DFT results

Within PBEsol, ZnO (space group #186) is found to have an E_f of -1.46 eV per atom. Experiment gives ZnO (zincite, P63mc) a formation enthalpy of -348.3 kJ/mol (298 K).
InSbO3 (space group #33) was studied in r2SCAN, where its E_f equals -1.51 eV per atom.
CsVN2 (space group #227) was studied in r2SCAN+D3(BJ)-ATM+SOC, where its E_f equals -0.99 eV per atom.
Sr2NiI6 (space group #12) was studied in r2SCAN+rVV10, where its E_f equals -1.61 eV per atom.
Within HSE06, Ag2ZnSnS3Se (space group #1) is found to have an E_f of -0.50 eV per atom.
Within WC, CaZnAl (space group #216) is found to have an E_f of -0.10 eV per atom.
Within HSE06, SnHgSeTe (space group #187) (remark: doubtful: it includes the strain energy of another functional's geometry) is found to have an E_f of -0.15 eV per atom.
Sr2Au (space group I4/mcm) was studied in PBEsol, where its E_f equals -0.50 eV per atom.
Mg2ZrO4 (space group #12) was studied in PBEsol, where its E_f equals -2.99 eV per atom.
Within SG4, TaNb2AsSb2 (space group #44) is found to have an E_f of -0.33 eV per atom.
Within r2SCAN, ZrCuGa2 (space group #129) is found to have an E_f of -0.38 eV per atom.
CuSn2 (space group #225) was studied in PBEsol, where its E_f equals -0.01 eV per atom.
ScGaTe3 (space group #36) was studied in LDA (remark: doubtful: it includes the strain energy of another functional's geometry), where its E_f equals -0.73 eV per atom.
MoTa2W3 (space group P2/m) was studied in MACE-MPA-0 (machine-learned potential), where its E_f equals -0.09 eV per atom.
Mg2AsPSe6 (space group #146) was studied in r2SCAN+rVV10, where its E_f equals -0.67 eV per atom.
Al3BPAsSb2 (space group #38) was studied in PET-OMAD-S (machine-learned potential), where its E_f equals 0.01 eV per atom.
Within r2SCAN+rVV10, Sr2MgSbAs (space group #36) (remark: doubtful: it includes the strain energy of another functional's geometry) is found to have an E_f of -1.20 eV per atom.
Zr4N4At3Br (space group #42) was studied in HSE06+D3(BJ), where its E_f equals -1.68 eV per atom.
Within r2SCAN+rVV10, Zr3TaSi4Te4 (space group #107) is found to have an E_f of -0.79 eV per atom.
Cu3In3SeS5 (space group #157) was studied in rev-vdW-DF2 (remark: doubtful: it includes the strain energy of another functional's geometry), where its E_f equals -0.47 eV per atom.
Within r2SCAN, LiBaP (space group #194) is found to have an E_f of -1.11 eV per atom.
Rh3Pd3Zn3In2Ga (space group #35) was studied in r2SCAN, where its E_f equals -0.55 eV per atom.
Within HSE06, V4IrAu (space group #123) is found to have an E_f of -0.17 eV per atom.
HfTiSi (space group #139) was studied in LDA (remark: doubtful: it includes the strain energy of another functional's geometry), where its E_f equals -0.77 eV per atom.
Mg2LaPtGa (space group I4mm) was studied in AM05 (remark: doubtful: it includes the strain energy of another functional's geometry), where its E_f equals -0.60 eV per atom.
MgLi2SnTe4 (space group #82) was studied in rev-vdW-DF2, where its E_f equals -0.66 eV per atom.
Within RPA@r2SCAN, KTlS (space group #11) is found to have an E_f of -0.89 eV per atom.
MgBe5S2Te4 (space group P3m1) was studied in HSE06, where its E_f equals -0.65 eV per atom.
ScNaSe2 (space group #160) was studied in PBEsol, where its E_f equals -1.50 eV per atom.
Au2Al3 (space group #164) was studied in PBEsol, where its E_f equals -0.37 eV per atom.
RuAl2 (space group #139) was studied in RPA@r2SCAN, where its E_f equals -0.70 eV per atom.
Within HSE06, CuAgSn2N2O2 (space group Pm) is found to have an E_f of -0.29 eV per atom.